DFT results

HSE run on 2H-AlN, Na on the Al site, charge +1, spin 3/2, about C3v symmetry, nucleus: Na with 4 N at 2.19 to 2.22 Å, part of the defect, 2.19 Å from the atom with the most spin (remark: the isotropic part lacks core polarization) finished: isotropic part of the sodium-23 hyperfine tensor = -20.2 MHz, anisotropic ²³Na hyperfine constant b (A∥ = a + 2b) = -2.58 MHz
HSE run on α-Al2O3, Na on the Al site, charge +1, spin 3/2, about C3 symmetry, nucleus: Na with 6 O at 2.12 to 2.23 Å, part of the defect, 2.12 Å from the atom with the most spin (remark: the ground state is unsure; the isotropic part lacks core polarization) finished: isotropic part of the sodium-23 hyperfine tensor = 11.5 MHz, anisotropic ²³Na hyperfine constant b (A∥ = a + 2b) = -0.99 MHz